## Cu4AuAgSn4 in Pm
DFT-LDA results
⟨d⟩ from the Cu site to its 11 NNs: 2.765 Å